Task: estimate the ωB97M-V without VV10//ωB97X-D3(BJ) result for gaseous BMe2(NC4H8) (name: dimethyl(pyrrolidino)borane).
Answer: total dipole moment 1.69 D

Q: What does DFT (PBEsol) give for the band of the antisymmetric C-H stretch of CH2 bonded to C and N (2 modes per cell) at the reacting site after the step O-SiMe3* + SiH2(NEt2)2 → O-SiH2(NEt2)* + SiMe3(NEt2) (earlier: SiMe3(NMe2) binds at O-H and loses NMe2 as HNMe2) on α-cristobalite SiO2(101) with 4.9 single silanols per nm² (1.6 nm² cell) (remark: the product may have lower forms)?
A: The average bond length for the stretching mode is 1.106 Å.

Q: What does DD-PBE0 on HSE06 geometries give for a Na_Mg-Ti_Mg pair in rocksalt MgO (charge 0, spin 1/2, about Cs symmetry, nucleus: Mg with 6 O at 2.08 to 2.13 Å, 2.98 Å from the atom with the most spin, mean of 2 alike)?
A: The e²qQ/h for ²⁵Mg is -1.69 MHz and the net spin within the atom's Voronoi cell is 0.002 electrons.

Task: estimate the DD-r²SCAN result for F on O's site next to a vacancy of La in rhombohedral LaAlO3 [R-3c] (in its lowest form at each charge) (remark: rough, as the host's stress is far from linear; the supercell may bias an open shell's anisotropy; not checked against measurements).
Answer: strain derivative of the formation energy in charge state 0 under tensile biaxial strain in the (001) plane -17 meV/%, strain derivative of the defect formation energy for uniaxial stress along [100] (tensile strain positive), charge state 0, minimum over defect orientations -12 meV/% and rate of change of the formation energy with uniaxial-stress tensile strain along [100], q = 0, highest value over orientations 12 meV/%

Task: estimate the RPBE result for Ir transport along the coincidence interface of Rh(111) with α-Al2O3(0001), Al-terminated (near-coincidence 3:1 cell, rotated through 30°, Al2O3 layer under -2.2% and -2.2% in-plane strain) (remark: the same calculation in r2SCAN missed its lab check; an idealized interface; the cell's two interfaces act on each other across the thin layer).
Answer: substitutional iridium energy relative to the most stable iridium state there 0.00 eV and energy of the Ir_Rh–V_Rh pair relative to the most stable Ir state there 0.55 eV

Q: What does rev-vdW-DF2 give for the band of the symmetric C-H stretch of CH3 bonded to C (one mode per cell) at the reacting site after the step Ru(EtCp)2 → C14H17Ru* + H* (Ru(EtCp)2 dissociates at a C-H bond of an ethyl's CH3) on clean Ir(111) (supercell cross-section 1.0 nm²) (remark: the product may have lower forms)?
A: The average bond length for the stretching mode is 1.104 Å.

Task: estimate the DFT (r2SCAN) result for H interstitial in 3:1:2 (In:Si:Zn) amorphous In-Si-Zn oxide (In–H–In bridge in charge state -1, bonds of 1.99 and 2.01 Å, min. H···O separation 2.43 Å) (remark: a learned potential made the glass; this method's wavenumbers just missed their lab check).
Answer: highest hydrogen mode frequency, harmonic 1203 cm^-1 and q_Bader(H) -0.47 e

Task: estimate the RPBE result for Rh [Fm-3m] (one-dimensional strain normal to (110), laterally clamped) (remark: not checked against measurements; in r2SCAN an instability sets in before the peak).
Answer: theoretical strength σth without Poisson contraction (uniaxial strain, first Cauchy stress peak) 30.5 GPa and engineering strain corresponding to the ideal tensile strength 45 %